Calculated properties

- (010)-oriented MgPbS₂ surface (space group Pmmn), 17.1 Å film: r²SCAN+rVV10 calculated direct gap Eg,dir 2.079 eV
- ordered W₀.₅Mo₀.₅O₃ (space group P4mm), substitutional Ta impurity at the Mo site, 1 in 4: r2SCAN meta-GGA (remark: doubtful) total magnetization of the cell 0.109 μ_B, largest local magnetic moment (spin contribution) 0.009 μ_B
- La6Ag2SiGeS14 (space group P3): DFT (PBEsol) volume per atom 22.2 Å3/atom
- ordered In₀.₂Ga₀.₈P (space group Cm): r2SCAN meta-GGA hole effective mass mh* harmonically averaged over directions 0.249 m_e
- YAl₂ (space group Fd-3m): r2SCAN meta-GGA (remark: doubtful) average DOS within approximately ±0.4 eV of the Fermi level 0.453 states/eV per atom
- Mg₃MnNi₂ (space group Fd-3m), substitutional Zn impurity at the Mn site, 1 in 4: DFT (PBEsol) average DOS within approximately ±0.4 eV of the Fermi level 0.605 states/eV per atom, spin polarisation in the vicinity of the Fermi level -4.16 %, total magnetization of the cell 10.03 μ_B, largest local magnetic moment (spin contribution) 2.984 μ_B
- GaIn₃Sb₂As₂ (space group Pmm2): r2SCAN meta-GGA (remark: doubtful: it includes the strain energy of another functional's geometry) enthalpy of mixing ΔH_mix from the Pmm2 end members GaIn₃As₄ and GaIn₃Sb₄ 25.24 meV per atom
- PtCuAl₃ (space group P3m1), substitutional Ni impurity at the Cu site, 1 in 6: DFT (PBEsol) average DOS within approximately ±0.4 eV of the Fermi level 0.202 states/eV per atom